Simulation summary

PbHfO3 [R3c]
functional: r2SCAN meta-GGA
acceptor ionisation energy in the hydrogen-like model: 7.75 meV
hydrogenic acceptor radius: 14.4 angstrom
hydrogenic donor ionization energy ED: 1.80 meV
effective Bohr radius of a hydrogenic donor: 64.6 angstrom
effective static dielectric constant seen by a point charge: 62.9